[r²SCAN+SOC] Be₂SnGeAs₄ in I4̄, electron transport (remark: The undoped crystal's own electrons and holes change the coefficient by 10 μV/K or more up to 10¹⁸ per cm³ at 900 K, and the second set's often at heavier doping and lower temperature too. Those values hang on the gap, and on giving electrons and holes the same relaxation time. r2SCAN usually makes a gap too narrow. HSE06 gives these bands a gap of 1.19 eV): highest power factor over relaxation time (with a coefficient of at least 100 microvolt per K, 600 K) = 31 ×10¹⁰ W/(m K² s)